At the r2SCAN level, CuLa$_{2}$Si [Fm$\bar{3}$m, cubic] shows a density of states within about 0.2 eV of the Fermi energy of 0.858 states/eV per atom, a Fermi-surface average of v$_{F}$ of 2.704 10⁵ m/s, a direction-averaged Drude plasma frequency of 3.121 eV and an orientation-averaged ρλ product of 19.73 10⁻¹⁶ Ω m².